Computed values

* gas-phase reaction Si(GeH3)(NMe2)3 → Si(NMe2)3 + GeH3: PBE0-D3(BJ) initial-state Si-Ge bond length for the ligand that is lost 2.390 Å, total Wiberg-Mayer bond order to the dissociating ligand 0.86, relaxed force constant of the cleaved bond, before cleavage 150 N/m, Bader fragment charge of the leaving ligand before dissociation -0.36 e, vertical bond dissociation energy, electronic energy only 320 kJ mol⁻¹